β-phase Si$_3$N$_4$(0001) at coverages of 6.0 NH$_2$ nm⁻² and 6.0 NH nm⁻², reaction N-Ti(NH2)(NMe2)2* + NH3 → N-Ti(NH2)2(NMe2)* + HNMe2 (co-reactant's ligand exchange; following N-H* + Ti(NMe2)4 → N-Ti(NMe2)3* + HNMe2 and then N-Ti(NMe2)3* + NH3 → N-Ti(NH2)(NMe2)2* + HNMe2; the grafted Ti is bonded to one NH of the surface), 1.50 nm² supercell by HSE06-D3(BJ)//r²SCAN+rVV10 -> computed HOMO–LUMO gap of the thin slab before reaction (including surface states) 4.11 eV, vacuum-aligned highest occupied eigenvalue of the initial slab -4.99 eV, energy of the slab's lowest unoccupied state relative to the vacuum level before reaction -0.87 eV, computed thin-slab band gap with surface states for the activated complex 3.54 eV, computed band gap of the thin slab after the reaction step (surface states included, any gas-phase product removed) 3.93 eV, energy of the slab's highest occupied state with respect to vacuum after reaction and desorption of any gaseous byproduct -4.86 eV
Ge(110), with one H on each top Ge atom, etch step (*Ge)(*GeH)2GeF + F2(g) → (*GeH)2GeF2 + *GeF (F2 breaking the Ge-Ge back bond), 1.36 nm² cell by HSE06-D3(BJ)//r²SCAN+rVV10 (remark: its k-points omit Γ, so the gap may be too wide) -> computed HOMO–LUMO gap of the thin slab before the step, including surface states 2.47 eV, pre-reaction highest occupied energy level of the slab with respect to vacuum -5.36 eV, slab LUMO energy vs. vacuum before the reaction step -2.88 eV, computed thin-slab band gap including surface states after the reaction step and removal of any gaseous product 2.45 eV, slab HOMO energy vs. vacuum after reaction, with any gas-phase product removed -5.88 eV, lowest unoccupied eigenvalue of the reacted slab, referenced to the vacuum level, with no gas-phase products present -3.43 eV
hydroxylated (101) face of α-cristobalite (SiO$_2$) bearing 4.9 Q³ silanols per nm², etch step (*O)3SnF + HF(g) → (*O)2SnF2···*OH (HF adding across the Sn-O back bond; Sn in place of the reacting Si atom), 1.63 nm² surface cell by HSE06-D3(BJ)//r²SCAN+rVV10 (remark: the product has a lower form) -> computed electronic band gap of the product-adsorbed thin slab, with surface states included 6.09 eV
otherwise clean Si(001)-2×1 with a top layer of Ge, reaction CH2CH(CH3)2* → H* + CH2C(CH3)2(g) (β-hydride elimination; the group's β H atom goes to a surface Ge atom that is two bonds from its site) at the two atoms of one dimer (Ge-CH2CH(CH3)2 and Ge-H), 2.36 nm² supercell by HSE06-D3(BJ)//r²SCAN+rVV10 (remark: a state with two lone dangling bonds may have a lower, spin-polarized form; its k-points omit Γ, so the gap may be too wide) -> computed band gap of the thin slab after the reaction step (surface states included, any gas-phase product removed) 1.18 eV, energy of the slab's highest occupied state with respect to vacuum after reaction and desorption of any gaseous byproduct -5.35 eV, vacuum-aligned lowest empty level of the slab after reaction and purge of any gaseous product -4.18 eV